Calculated properties

formula & space group & system & method & remark & result \\
\hline
amorphous In-Zn oxide (In:Zn = 1:3) & - & O atom (bonded to 1 In and 4 Zn; to 1 In and 3 Zn without the defect; 3.82 Å from the defect) at interstitial H (charge -1; as a hydroxyl; nearest metals Zn at 2.3 Å, Zn at 2.4 Å, Zn at 2.5 Å, Zn at 2.7 Å and Zn at 2.9 Å) & HSE06 on r2SCAN geometries & such values missed their lab check; a learned potential made the glass; it may ionize in a larger cell; metals trap two of the electrons, and in HSE06 such forms are almost never as stable as charge +1; includes a lasting rearrangement of the glass & ¹⁷O quadrupolar coupling constant C_Q -3.16 MHz \\
OH adsorbed on the (111) face of iridium with an existing adlayer of 1.9 EtCp/nm² & - & surface cell area 1.61 nm² & rev-vdW-DF2 & this method missed its lab check on clean surfaces; the clean surface's cell may differ in width & adsorption energy penalty vs. the clean surface (positive = weaker binding) -0.05 eV \\
gaseous InCl(NEtMe)⁻ & - & singlet, anion of: chloro(ethylmethylamido)indium & ωB97X-D3(BJ) & - & stockholder (Hirshfeld) charge on In 0.00 e; stockholder (Hirshfeld) charge on Cl -0.50 e; Hirshfeld charge on the NEtMe ligand -0.50 e \\
lone Ir ad-atom on Co(10$\bar{1}$0) & - & - & r2SCAN+rVV10 & this method missed its lab check on barriers; the saddle is unconfirmed & adatom migration barrier for hopping in the most favorable direction 0.145 eV \\
the gas-phase reaction BH(NMe2)2 → BH(NMe2) + NMe2 & - & - & a collision-limit estimate on ωB97M-V//PBE0-D3(BJ) & not checked against measurements & upper bound on log10(k∞/s⁻¹) at 200 °C -32.4; upper bound on log10(k∞/s⁻¹) at 300 °C -23.2; upper bound on log10(k∞/s⁻¹) at 400 °C -16.8 \\
InGaZnO$_4$ & P2/m & Al$_{\mathrm{Zn}}$-O$_{\mathrm{i}}$ pair, row-ordered Ga/Zn, charge state +1, at the O site coordinated by 2 Ga (1.89–1.90 Å) and 2 Zn (1.99–2.34 Å) & DFT (r2SCAN) & such values missed their lab check & initial-state O 1s core-level binding energy shift relative to the pristine crystal for an atom 1.0 Å from the defect center 2.35 eV; initial-state O 1s core-level binding energy shift relative to the pristine crystal for an atom 1.8 Å from the defect center 0.04 eV; O 1s binding energy shift from the defect-free crystal in the initial-state approximation, for one atom 2.0 Å from the defect centre (lower value of 2 site types at this distance) 0.25 eV; initial-state ΔE$_B$(O 1s) w.r.t. perfect crystal (one atom at r = 2.0 Å from defect center, higher-valued of 2 site types at this r) 2.01 eV; initial-state O 1s core-level binding energy shift relative to the pristine crystal for an atom 2.1 Å from the defect center 0.40 eV; initial-state O 1s core-level binding energy shift relative to the pristine crystal for an atom 2.8 Å from the defect center 0.30 eV \\
amorphous Si3N4 with 4.3 NH2 and 4.3 NH per nm² & - & etch step (*N)2SiF2 + HF(g) → (*N)SiF3 + *NH (HF breaking the Si-N back bond; once the site has reacted with 1 HF), at the Si that starts bonded to F at 1.59, F at 1.61, N at 1.73 and N at 1.75 Å, whose 1.73 Å bond breaks, 1.16 nm² cell & rev-vdW-DF2//r2SCAN+rVV10 & not checked against measurements; one patch of a glass that a learned potential made; one site of one small amorphous model; other bonds change too; the surface is metastable, as it has a lower form & net energy change from non-interacting reactants to product at the preferred site among those tested -1.27 eV \\
SiI* + H* → HI* + Si* on an Si-terminated Mo$_3$Si(110) slab & - & - & RPBE//rev-vdW-DF2 & not checked against measurements & Δ$_r$E for separately adsorbed species 0.78 eV \\
amorphous Al2O3 with 7.2 OH per nm² & - & reaction C6H6N* + H2O → aniline + OH* at a full inhibitor layer of aniline (bound by aniline + OH* → C6H6N* + H2O; 4.5 per nm²), 1.11 nm² cell & r2SCAN+rVV10 & this method missed its lab check on layers' densities and losses; a higher saddle may lie on the way; one patch of a glass that a learned potential made; the slab has a lower form & reaction barrier from the adsorbed state 1.34 eV; TS energy relative to separated reactants 0.33 eV \\
HF-mediated Si–O bond scission in the SiO$_2$ model cluster Si(OSiH$_3$)$_2$F-OSiH$_3$ in water & - & plus 3 explicit H2O, etchant conc. 1 M, proceeding associatively on a path other than the lowest found & PBE0-D3(BJ)/SMD//B3LYP-D4 & this method missed its lab check & free energy of activation ΔG$_{act}$ (25 °C, max. rise from reactants or any prior minimum) 53.2 kJ mol⁻¹ \\
gas-phase Fe–S bond cleavage in FeS⁻ yielding Fe⁻ + S & - & - & ωB97M-V//ωB97X-D3(BJ) & not checked against measurements; a ground state's spin is unsure & D(0 K) 4.69 eV \\
low-cristobalite SiO$_2$ (101) facet terminated by single silanols at 4.9/nm² & - & O atom (in Cl2OV; bonded to V; accepting an H bond from O) of the adsorbed product of the step O-H* + VOCl3 → O-VOCl2* + HCl, coverage = 0.61/nm2 & r2SCAN ΔSCF on r2SCAN+rVV10 geometries & not checked against measurements; the product may have lower forms & O 1s binding energy shift relative to O bonded to V in gas-phase VOCl$_3$ -0.78 eV; O 1s XPS shift due to initial-state effects, relative to V-bound O in VOCl$_3$ vapor -0.06 eV; final-state contribution to the O 1s core-level shift relative to O bonded to V in gas-phase VOCl$_3$ -0.72 eV \\